Simulation summary

Ag<sub>4</sub>SnBi (F-43m, cubic) by GGA-PBEsol → calculated band gap 0.00 eV